Simulation summary

at 1064 nm, r2SCAN carried to HSE06's gap by Miller's rule run on tin(II) phosphite (SnHPO3) (Cc) finished: largest d for like polarisations at 1064 nm = 2.26 pm/V, powder's d at 1064 nm = 1.68 pm/V, phase-matched d²/n³ at 1064 nm = 0.488 pm²/V², phase-matched effective d at 1064 nm in the best direction = 1.76 pm/V